Simulation summary

Compound; Symmetry; Case; Method; Result; experiment
AuInCr4Te8; F-43m; -; DFT-PBEsol; "density 6.888 g cm⁻³; mean NN distance 2.704 Å; a 11.41 Å; mean distance d_avg of the 4 nearest atoms from the Te site 2.715 Å"; -
pyrochlore Pb2Nb2O7; -; biaxially strained by -0.8% in the (001) plane; DFT-PBE; "density 7.567 g cm⁻³; mean NN distance 2.097 Å; shortest Nb nearest-neighbour distance 2.003 Å; longest Nb–neighbour distance in the first coordination sphere 2.015 Å; lattice strain Δd/d0 of the (001) planes 0.707 %"; -
Ag3In4Bi; Pm; -; DFT-PBEsol; "density 9.051 g cm⁻³; mean NN distance 2.876 Å; a 5.445 Å; b-axis length 4.597 Å; lattice parameter c 7.290 Å; lattice parameter β (conventional cell) 94.36 °"; -
ReSeO6; P6/mmm; -; DFT (LDA); "density 5.365 g cm⁻³; mean NN distance 1.858 Å; a 7.184 Å; lattice parameter c 7.503 Å; mean distance d_avg of the 6 nearest atoms from the Re site 1.848 Å"; -
TlNiSb2; P-4m2; -; DFT-PBEsol; "density 7.386 g cm⁻³; mean NN distance 2.555 Å; a 4.526 Å; lattice parameter c 5.559 Å; mean distance d_avg of the 4 nearest atoms from the Ni site 2.412 Å"; -
Ba2MnFeO6; P4/mmm; -; DFT-PBEsol; "density 6.703 g cm⁻³; mean NN distance 2.113 Å; a 3.906 Å; lattice parameter c 7.818 Å; mean distance d_avg of the 12 nearest atoms from the Ba site 2.763 Å"; -
NaLaZr2O6; Pmma; Pmma ordering, 33% unlike pairs; DFT (r2SCAN); "density 5.426 g cm⁻³; mean NN distance 2.138 Å; a 5.767 Å; b-axis length 8.154 Å; lattice parameter c 5.731 Å"; -
InLiH2F2; R3m; -; PBE+D3(BJ); "density 4.050 g cm⁻³; mean NN distance 1.905 Å; a 3.905 Å; lattice parameter c 15.07 Å; mean distance d_avg of the 8 nearest atoms from the In site 2.219 Å"; -
GeNi3Si4; R3; -; DFT-PBE; "density 5.732 g cm⁻³; mean NN distance 2.418 Å; a 6.153 Å; lattice parameter c 9.569 Å; mean distance d_avg of the 13 nearest atoms from the Ge site 2.789 Å"; -
RbH2PO4; I-42d; -; DFT-PBE; "density 2.754 g cm⁻³; mean NN distance 1.483 Å; a 7.717 Å; lattice parameter c 7.388 Å; minimum Rb–neighbor distance d_min 3.047 Å"; density 2.8 g/cm³ (tetragonal, single crystal, 298 K), a = 7.606, c = 7.301 Å (KDP type, 298 K)
Fe2CoNi; Pmm2; -; DFT-PBEsol; "density 8.716 g cm⁻³; mean NN distance 2.418 Å; a 2.600 Å; b-axis length 4.048 Å; lattice parameter c 4.152 Å; mean distance d_avg of the 12 nearest atoms from the Co site 2.499 Å"; -
NbMoN2; P4/mmm; -; DFT-PBEsol; "density 8.833 g cm⁻³; mean NN distance 2.166 Å; a 3.068 Å; lattice parameter c 4.332 Å; mean distance d_avg of the 6 nearest atoms from the Mo site 2.168 Å"; -
FeCoAu; Pmm2; -; DFT-PBEsol; "density 13.19 g cm⁻³; mean NN distance 2.501 Å; a 2.691 Å; b-axis length 3.581 Å; lattice parameter c 8.144 Å; mean distance d_avg of the 12 nearest atoms from the Au site 2.692 Å"; -
Pb2HfSnO6; I4mm; -; DFT-PBEsol; "density 9.683 g cm⁻³; mean NN distance 2.140 Å; a 5.793 Å; lattice parameter c 8.254 Å; mean distance d_avg of the 6 nearest atoms from the Sn site 2.059 Å"; -
LaPd2Ge2; I4/mmm; -; DFT-PBE; "density 8.327 g cm⁻³; mean NN distance 2.706 Å; a 4.409 Å; lattice parameter c 10.20 Å; mean distance d_avg of the 4 nearest atoms from the Pd site 2.551 Å"; a = 4.338, c = 10.063 Å (CeAl2Ga2 type)
ZrPtS2Se2; Pm; -; PBE+D3(BJ); "density 6.727 g cm⁻³; mean NN distance 2.487 Å; a 5.766 Å; b-axis length 3.665 Å; lattice parameter c 5.940 Å; lattice parameter β (conventional cell) 90.86 °"; -